Computed values

crystal	symmetry	case	functional	result
Mg₈LaZn₄	I4/mmm	neutral point defect Zn(La), cell size N_atoms = 52	r²SCAN	density of states within about 0.4 eV of the Fermi level 0.356 states/eV per atom
ZnMnAsO	P4/nmm	neutral point defect Oᵢ, cell size N_atoms = 32	r²SCAN+rVV10	density of states within about 0.4 eV of the Fermi level 0.324 states/eV per atom; spin polarisation near the Fermi level 9.35 %; largest spin moment on one atom 4.119 μB